Calculated properties

Task: estimate the r2SCAN result for a bismuth substitutional on magnesium (site 1 of 3) in wadsleyite (Mg2SiO4) (substitution level 1/8).
Answer: substitution energy 8.38 eV

Q: What does LDA give for the (100) surface of MgNiIn (Pnma) (17.0 Å film)?
A: The work function Φ is 3.94 eV.

Task: estimate the MVS result for a sheet of VPt2SSe5 (Cm) (1 layer) (remark: doubtful).
Answer: conduction band minimum below the vacuum level 5.18 eV

Q: What does HSE06 give for the InAlPAs (1 0 0) surface (Pmm2, no. 25) (thickness t = 10.2 Å)?
A: The calculated minimum direct band gap is 1.969 eV.

Task: estimate the HSE06 result for the (110) surface of Mg5Ni (P4/mmm) (8.8 Å film).
Answer: work function Φ 3.66 eV

Q: What does r²SCAN+D3(BJ) give for an oxygen substitutional on hydrogen (12-fold site) in Ba2H3Br (P-3m1, no. 164) (doped with 16.7% oxygen)?
A: The calculated largest energy gap near the Fermi level is 2.812 eV and the calculated occupied-unoccupied gap is 0.000 eV.

Task: estimate the PBEsol result for the NaO4I (0 0 1) surface (C2/c, no. 15) (thickness t = 5.9 Å).
Answer: surface energy γ 0.19 J/m²

Q: What does PBEsol give for the (110) surface of SrPS4 (P-1) (10.8 Å film)?
A: The surface energy γ is 0.05 J/m².